Computed values

amorphous SiO2 with 4.1 OH per nm², dicarbonyl(cyclopentadienyl)(ethyl)ruthenium adsorbed, 1.45 nm² cell, gas at 10 Pa / transition-state theory on HSE06-D3(BJ)//r²SCAN+rVV10 (remark: not checked against measurements; one patch of a glass that a learned potential made; the slab has a lower form) / log₁₀ of the equilibrium fractional surface coverage of the undissociated molecule at 250 °C, reactions excluded: -5.0